DFT (PBEsol) run on Zr substituting for Ru at the Σ3 (111)[1-10] symmetric tilt grain boundary in CsCl-type RuAl, one solute atom per 0.62 nm² (remark: not checked against measurements; the fracture surfaces are metastable) finished: free-surface minus interface segregation energy per solute atom (Rice-Wang, negative = embrittling), with the most stable site on either fracture surface = -1.83 eV
RPBE run on substitutional Cu (for Ni) at the NiAl/wurtzite-AlN (110)/(0001̄) coincidence interface, AlN N-terminated, one solute atom per 0.93 nm², matched at 8:11 surface cells, rotated by 12.4°, AlN strained by 3.7% and -2.7% (remark: the same calculation in r2SCAN missed its lab check; an idealized interface, with no sites tried inside the AlN; the conductor would break within itself first; includes a transfer of charge that parted faces wouldn't have) finished: Rice-Wang strengthening energy per solute atom (positive = strengthening, negative = embrittling), solute remaining on the AlN surface = 0.15 eV
RPBE run on Mg substituting for Ir at the Σ5 (310)[001] symmetric tilt grain boundary in CsCl-type IrAl, one solute atom per 0.85 nm² (remark: not checked against measurements) finished: free-surface minus interface segregation energy per solute atom (Rice-Wang, negative = embrittling), with the most stable site on either fracture surface = -1.23 eV
r2SCAN+rVV10 run on interstitial C at the coincidence interface of Si-terminated CoSi2(111) with two sheets of graphene, one solute atom per 1.10 nm², matched at 3:7 surface cells, rotated by 10.9°, graphene strained by 0.1% and 0.1% (remark: the same calculation in r2SCAN missed its lab check; an idealized interface, with no sites tried inside the graphene; it's nearly two separate defects in one place; on the faces it's nearly two separate defects) finished: Rice-Wang strengthening energy per solute atom (positive = strengthening, negative = embrittling), solute remaining on the CoSi₂ surface = -0.03 eV
RPBE run on boron at a Σ = 7 (111) twist boundary in an fcc copper bicrystal, one solute atom per 1.16 nm² (remark: only its sign in r2SCAN was checked against measurements) finished: Rice-Wang change in work of separation per solute atom, solute left in its as-cleaved position (negative if embrittling) = 0.96 eV
DFT (PBEsol) run on Pd at the bcc Mo Σ17 (530)[001] symmetric tilt grain boundary, one solute atom per 0.87 nm² (remark: only its sign in r2SCAN was checked against measurements) finished: free-surface minus interface segregation energy per solute atom (Rice-Wang, negative = embrittling), with the most stable site on either fracture surface = -0.77 eV
DFT (PBEsol) run on copper substituted on an Si site at the coincidence interface of tetragonal MoSi₂(110) with Si-terminated 3C-polytype SiC(111), one solute atom per 0.71 nm², matched at 4:9 surface cells, rotated by 0.1°, SiC strained by -2% and -2.3% (remark: the same calculation in r2SCAN missed its lab check; an idealized interface, with no sites tried inside the SiC; includes a transfer of charge that parted faces wouldn't have) finished: Rice-Wang strengthening energy per solute atom (positive = strengthening, negative = embrittling), solute remaining on the SiC surface = 0.36 eV
RPBE run on Mg at a Σ = 7 (0001) twist boundary in hcp Ru, one solute atom per 1.33 nm² (remark: only its sign in r2SCAN was checked against measurements) finished: free-surface minus interface segregation energy per solute atom (Rice-Wang, negative = embrittling), with the most stable site on either fracture surface = -0.92 eV
DFT (PBEsol) run on Σ5 (310)[001] symmetric tilt CSL boundary in L1₂ Al₃Sc with Al substituted by Mo, one solute atom per 1.06 nm² (remark: not checked against measurements) finished: Rice-Wang change in work of separation per solute atom, solute left in its as-cleaved position (negative if embrittling) = 1.05 eV
DFT (PBEsol) run on C at the coincidence interface of W(001) with TiN(001), one solute atom per 0.80 nm², matched at 8:9 surface cells, rotated by 45°, TiN strained by -0.2% and -0.2% (remark: the same calculation in r2SCAN missed its lab check; an idealized interface, with no sites tried inside the TiN) finished: Rice-Wang strengthening energy per solute atom (positive = strengthening, negative = embrittling), solute remaining on the TiN surface = 2.90 eV
r2SCAN meta-GGA run on Sn at the Cu(111)/W(110) coincidence interface, one solute atom per 1.11 nm², matched at 10:8 surface cells, rotated by 5.3°, W strained by -0.3% and -2.3% (remark: this method missed its lab check; an idealized interface, with no sites tried inside the W; the conductor would break within itself first) finished: change in ideal work of separation per segregant atom, Rice-Wang thermodynamic model, segregant on the Cu fracture surface (negative if embrittling) = -1.28 eV, work of separation with solute minus that without, per area (solute on the Cu side of the fracture) = -0.19 J m⁻²
RPBE run on Mo segregated at the Σ9 (221)[11̄0] symmetric tilt grain boundary in fcc Rh, one solute atom per 0.87 nm² (remark: only its sign in r2SCAN was checked against measurements) finished: free-surface minus interface segregation energy per solute atom (Rice-Wang, negative = embrittling), with the most stable site on either fracture surface = -0.20 eV
RPBE run on B on the Si sublattice at the coincidence interface of Si-terminated CoSi₂(111) against bcc Ta(110), one solute atom per 1.22 nm², matched at 5:8 surface cells, rotated by 24.7°, Ta strained by 0.5% and -1.5% (remark: the same calculation in r2SCAN missed its lab check; an idealized interface, with no sites tried inside the Ta; the conductor would break within itself first) finished: change in ideal work of separation per segregant atom, Rice-Wang thermodynamic model, segregant on the Ta fracture surface (negative if embrittling) = 0.60 eV
RPBE run on In substituting for Al at the (211) twin boundary in θ-CuAl₂, one solute atom per 0.74 nm² (remark: not checked against measurements) finished: Rice-Wang change in work of separation per solute atom, solute left in its as-cleaved position (negative if embrittling) = -0.35 eV
RPBE run on F in fcc Au at the Σ = 11 symmetric tilt boundary, GB plane (113), rotation axis [11̄0], one solute atom per 0.71 nm² (remark: only its sign in r2SCAN was checked against measurements) finished: Rice-Wang change in work of separation per solute atom, solute left in its as-cleaved position (negative if embrittling) = -0.74 eV
RPBE run on Ni at the Cu(111)/C-terminated 3C-SiC(1̄1̄1̄) coincidence interface, one solute atom per 0.72 nm², matched at 13:9 surface cells, rotated by 13.9°, SiC strained by -1.4% and -1.4% (remark: the same calculation in r2SCAN missed its lab check; an idealized interface, with no sites tried inside the SiC; includes a transfer of charge that parted faces wouldn't have) finished: Rice-Wang strengthening energy per solute atom (positive = strengthening, negative = embrittling), solute remaining on the SiC surface = 0.25 eV